- one adsorbed Al atom at an A-type step (square microfacet) of Al(111) with an alternating Al–Ge step edge: GGA-PBEsol (remark: the adatom is metastable, as it's lower once it enters or rearranges the surface; the added element's arrangement is assumed) adsorption energy difference between the foot of the step and the terrace (step minus terrace, negative if the step is favored) -0.582 eV
- clean Cu(111) single-crystal surface, ordered monolayer of the thiol C6HF5S (R-SH → RS* + ½ H2, R = pentafluorophenyl), 3.64 molecules per nm², 2 per cell: r2SCAN+rVV10 on rev-vdW-DF2 geometries (remark: this kind of calculation missed its lab check; without the metal adatoms that real thiolates bind; such changes were mostly too negative) work-function modification Δϕ due to the coating 0.17 eV
- porous low-k organosilicate glass (SiCOH) with two methyl groups per three Si atoms (simulated as Si27C18O45H54), reaction Si-CH3 + HF → Si-F + CH4 of one molecule with one Si-CH3 bond, at one 1.84 Å bond picked for a low transition state, with the attacked Si bonded to O at 1.62, O at 1.62, O at 1.63 and C at 1.84 Å, and the leaving C to H at 1.09, H at 1.10, H at 1.10 and Si at 1.84 Å at angles of 110°, 111° and 111° to the bond: r2SCAN+rVV10 (remark: the glass is a bond-switching model) theoretical Γ-point band gap of the cell before the molecule is introduced 6.33 eV, theoretical band gap Eg of the simulation cell (Γ point, pre-reactive complex) 6.35 eV, theoretical zone-centre energy gap of the cell at the reaction's saddle point 6.28 eV, theoretical HOMO–LUMO gap of the product cell at Γ 6.41 eV
- gaseous CoH(CO)3, name: tricarbonylhydridocobalt: B2GP-PLYP-D3(BJ)//ωB97X-D3(BJ) (remark: not checked against measurements; spin-contaminated) vertical electron affinity 0.71 eV
- amorphous SiO2 capped with amorphous Al2O3, interstitial H (charge -1; 5.4 Å into the amorphous Al2O3 from the interface; nearest its centre are H at 0.0 Å, Al at 1.6 Å and Al at 1.9 Å) in a stack: PBEsol on HSE06 geometries (remark: atoms' shifts narrowly missed their lab check; one small model of the interface; includes a wider rearrangement of the stack; atoms move off their sites) defect-induced ΔEB(O 1s) (initial state, one atom 3.2 Å from the defect center, higher of 2 distinct values there) -0.06 eV, defect-induced initial-state ΔEB(Al 2p) for one atom at a distance of 3.3 Å from the defect center -0.62 eV, defect-induced initial-state ΔEB(O 1s) for one atom at a distance of 3.5 Å from the defect center -0.81 eV, defect-induced initial-state ΔEB(Al 2p) for one atom at a distance of 3.6 Å from the defect center -0.65 eV
- Sc single atom + V_Se(top) in free-standing 1H-WSe2 monolayer: rev-vdW-DF2 on r2SCAN+rVV10 geometries (remark: not checked against measurements) energy barrier for penetration through the sheet from above, measured from the landing site 4.28 eV, activation energy for passing through the sheet from below, starting from the landing site 1.53 eV
- beta-Si3N4 in P63/m, interstitial Au, charge 0, spin 1/2, about C3h symmetry: PBEsol on HSE06 geometries spin population summed over all Au atoms 0.41 electrons, spin population summed over all N atoms 0.51 electrons, spin population summed over all Si atoms 0.08 electrons
- gas-phase dissociation InMe3(C2H4) → InMe3 + C2H4: r2SCAN-D4//ωB97X-D3(BJ) (remark: not checked against measurements) bond cleavage energy at 0 K 0.30 eV
- a shorted capacitor of wurtzite AlN (0001) between B-ended ZrB2(0001) electrodes, 8 cation planes thick, AlB2-type ZrB2 strained to fit the film, abrupt single-domain model: r2SCAN+rVV10 (remark: not checked against measurements) lower principal value of the electrode's lattice-mismatch strain when fitted to the film (positive if stretched) -2.0 %, maximum principal strain of the electrode matched to the film (tensile positive) -2.0 %
- Al + Kr system (two neutral atoms in free space), lowest electronic state found, positive if the Kr end is positive: scalar-relativistic r2SCAN permanent dipole moment (PDM) at R = 0.2 Å -0.07 D, permanent dipole moment (PDM) at R = 0.25 Å 2.25 D, permanent dipole moment (PDM) at R = 0.3 Å -0.76 D, permanent dipole moment (PDM) at R = 0.35 Å 1.59 D, permanent dipole moment (PDM) at R = 0.4 Å 1.88 D, permanent dipole moment (PDM) at R = 0.45 Å 2.16 D
- rutile TiO2 with 2 In for Ti and 2 F for O in 8 formula units, lowest arrangement found, stress-free, space group Amm2, the ideal rutile cell's axes a ≤ b, single domain at 0 K and fixed strain: DFT-LDA (remark: the same calculation in r2SCAN+rVV10 missed its lab check; undoped rutile TiO2 comes out much too soft) lowest principal value of the static dielectric constant κ 19.9, intermediate principal static relative permittivity 37.3, largest principal zero-frequency dielectric constant 88.2
- breakdown of CHNCH already adsorbed on Al/Co-terminated CoAl(110) into HCN* and CH*: harmonic transition-state theory on r2SCAN+rVV10//rev-vdW-DF2 (remark: the same calculation in rev-vdW-DF2 missed its lab check on barriers; the energy of spin polarization is rev-vdW-DF2's; the slab's lower magnetic state isn't used) log10(k1/s⁻¹), forward step, T = 200 °C 9.2, log10(k1/s⁻¹), forward step, T = 300 °C 10.0, log10(k1/s⁻¹), forward step, T = 400 °C 10.5, log10 of the reverse rate constant in s⁻¹ at 300 °C, per site at unit coverages -4.9
- gas-phase reaction SnMe3(NEtMe) → SnMe3(NHMe) + C2H4: transition-state theory on ωB97M-V//PBE0-D3(BJ) (remark: not checked against measurements) log10(k∞/s⁻¹) at 200 °C -14.4, log10(k∞/s⁻¹) at 300 °C -9.5, log10(k∞/s⁻¹) at 400 °C -6.1
- polar orthorhombic (Pca21) HfO2 with Lu on 12.5% of the cation sites and Ta on 12.5% of the cation sites, stress-free, one quasi-random Hf24Lu4Ta4O64 cell: r2SCAN+rVV10 average Born effective charge of Lu 3.90 e, average Born effective charge of Hf 5.23 e, average Born effective charge of Ta 6.21 e, average Born effective charge of O -2.59 e
- elementary step Si3H8* → SiH3SiH2* + SiH3* over (Ni,Si)-terminated NiSi(010) indexed with b < a < c: rev-vdW-DF2 (remark: this method missed its lab check; an adsorbate has partly split) activation energy (Ea) relative to the adsorbed reactant state 0.76 eV
- (111) surface of silicon with every outermost atom terminated by a single hydrogen atom, etch step (*Si)GeCl3 → *SiCl + GeCl2(g) (GeCl2 leaving), 1.15 nm² cell: r2SCAN+rVV10 zero-point correction to the activation barrier -0.03 eV, zero-point correction to the reaction energy (to the separated products) -0.04 eV